Computed values

## intermetallic CoCu3 (space group Cmme)
vdW-DF results
magnetization M: 0.4 μ_B/atom